First-principles data

Task: estimate the hybrid DFT (HSE06) result for a neutral Ge interstitial in Sc3Ge4 [Cmcm] (42-atom cell, Ge-rich) (remark: doubtful: it includes the strain energy of another functional's geometry).
Answer: E_f 1.99 eV

Task: estimate the DFT (r2SCAN) result for Zr₃Ti₂O₅ [C2/m, monoclinic].
Answer: calculated electronic band gap 0.00 eV

Task: estimate the DFT (r2SCAN) result for a substitutional calcium impurity at the chromium site in L12-ordered CrPt₃ (sublattice concentration 1/8) (remark: doubtful).
Answer: net magnetic moment of the simulation cell (spin only) 20.96 μB

Q: What does HISS give for a (001)-oriented V₄SbSe₈ surface [F4̄3m, cubic] (5.1 Å thick film)?
A: The net magnetization is 0.58 Bohr magnetons per atom.

Q: What does HSE12s give for a substitutional antimony impurity at the zirconium site in ZrSiO₄ [I4₁/amd, tetragonal] (sublattice concentration 1/8) (remark: doubtful)?
A: The calculated widest band gap in the vicinity of the Fermi level is 2.771 eV.
Measurements on undoped ZrSiO4 (body-centred tetragonal, I41/amd) find a band gap of 6.5 eV (approximate).

Q: What does DFT (LDA) give for the (110) surface of CrMn2Co [P4/mmm] (8.1 Å film) (remark: doubtful)?
A: The net magnetization is 1.10 Bohr magnetons per atom.

Task: estimate the DFT (r2SCAN) result for a (100)-oriented CaNiSi₃ surface [I4mm, tetragonal] (4.0 Å thick film).
Answer: E_surf 1.13 J m⁻²

Task: estimate the DFT (LDA) result for a (100)-oriented NbRh surface [Pmma, orthorhombic] (6.8 Å thick film).
Answer: near-Fermi-level density of states (DOS, window half-width ≈ 0.2 eV) 1.210 states/eV per atom

Q: What does DFT (r2SCAN) give for a (100)-oriented NbPd₈ surface [I4/mmm, tetragonal] (8.2 Å thick film)?
A: The E_vac − EF is 4.71 eV.

Task: estimate the hybrid DFT (HSE06) result for a (100)-oriented Ti₃Al surface [I4/mmm, tetragonal] (3.9 Å thick film).
Answer: near-Fermi-level density of states (DOS, window half-width ≈ 0.2 eV) 0.935 states/eV per atom

Task: estimate the DFT (r2SCAN) result for a substitutional tantalum impurity at the zirconium site in Zr₄NbGa₃ [I4/mcm, tetragonal] (with 4.17% tantalum).
Answer: lattice parameter a 10.75 Å, c-axis length 5.295 Å, average of the 15 shortest interatomic distances from the doping site 3.142 Å and volume change per atom -0.610 %

Q: What does DFT (r2SCAN) give for a substitutional sulfur impurity at the arsenic site in Ga₄NP₂As [P4̄m2, tetragonal] (sublattice concentration 1/4)?
A: The lattice parameter a is 3.734 Å, the c-axis length is 10.46 Å, the average of the 4 shortest interatomic distances from the doping site is 2.422 Å and the volume change per atom is -0.064 %.